At the ωB97M-V/SMD//B3LYP-D4 level, Zr(OH)2F-OZr(OH)3 (ZrO2 cluster model) + HF + H3O⁺ at TS1 of aqueous Zr-O bond cleavage (3 further explicit waters, etchant at 1 mol/L, its parts already together, a path on which the metal first binds the new group; at this point: Zr-F forms) shows a WBI of the Zr–O bond to the leaving group of 1.01 and a WBI(Zr–F, forming) of 0.17.